DFT results

Compound	Symmetry	System	Method	Remark	Ionization potential [eV]
(001) tetragonal Al5AgTe8 surface	P-42m, #111	-	r²SCAN+rVV10	-	4.88
(010) monoclinic Ga3AsTeSe2 surface	Cm, #8	-	r²SCAN+rVV10	-	5.15
orthorhombic ZnSnN2 (zinc tin nitride)	Pmc2_1, #26	(010) slab	r²SCAN	-	5.59
(-112) triclinic ordered Sn0.2Ge0.8O2 surface	P-1, #2	-	r²SCAN	-	7.95
(01-12) rhombohedral MnMgF6 surface	R-3, #148	-	r²SCAN+U	-	9.98
(10-1) monoclinic ScBiSe3 surface	P2_1/m, #11	-	r²SCAN+rVV10	-	5.74
monoclinic SiBr2Cl2 (dibromodichlorosilane)	C2/c, #15	(100) slab	r²SCAN+rVV10	-	7.52
(10-10) hexagonal Y2Ge3O9 surface	P6_3/mcm, #193	-	r²SCAN	-	7.31
(11-20) rhombohedral ordered Mg0.5Zn0.5Se0.5S0.5 surface	R3m, #160	-	r²SCAN	-	6.16
(010) orthorhombic GaCdSbSe surface	Pca2_1, #29	-	r²SCAN+rVV10	-	5.01
(100) perovskite GaYO3 surface	Pnma, #62	-	r²SCAN+rVV10	-	6.53
HgCdTeSe	R3m	(11-20) surface	r²SCAN+rVV10	-	5.34
(10-14) rhombohedral ScNaSe2 surface	R-3m, #166	-	r²SCAN+rVV10	-	5.25
Zn5Te4S	Imm2	(100) surface	r²SCAN+rVV10	-	5.56
(010) orthorhombic Sn7Ti3O20 surface	Cmmm, #65	-	r²SCAN	-	7.71
(10-14) rhombohedral ordered K0.5Na0.5Cl surface	R-3m, #166	-	r²SCAN	-	6.66
zircon-type LuVO4	I41/amd	(101) surface	r²SCAN+rVV10	-	6.14
(010) orthorhombic CdCu2SiS4 surface	Pmn2_1, #31	-	r²SCAN	-	5.28
(100) double perovskite strontium nickel tungstate surface	I4/m, #87	-	r²SCAN+U	-	6.02
CaHfN2	R-3m	(10-14) surface	r²SCAN	-	3.41
(101) tetragonal PaDyO4 surface	P4/mmm, #123	-	r²SCAN	4f levels left out	6.49
(110) orthorhombic AlGaNiO4 surface	Imma, #74	-	r²SCAN	-	5.03
(210) orthorhombic SnLa2O5 surface	Pnma, #62	-	r²SCAN	-	6.02
(110) monoclinic Ti2Si2O7 surface	C2/m, #12	-	r²SCAN	-	4.49
HgIn4Te3	P-43m	(110) surface	r²SCAN+rVV10	-	4.59
(110) monoclinic OsEr4Br4 surface	C2/c, #15	-	r²SCAN	4f levels left out	3.25
(111) cubic HgCs2Te surface	Fm-3m, #225	-	r²SCAN+rVV10	-	3.41
ZnGa2Ge3Te2	C2	(201) surface	r²SCAN	-	5.03
(001) monoclinic Nb2BaCs2O7 surface	C2/m, #12	-	r²SCAN	-	3.26
(101) K2NiF4-type HfSr2O4 surface	-	-	r²SCAN+rVV10	-	3.87
DyNbO4	I41/a	(001) surface	r²SCAN	4f levels left out	7.57
(11-24) hexagonal CuCaSb surface	P6_3/mmc, #194	-	r²SCAN	-	3.87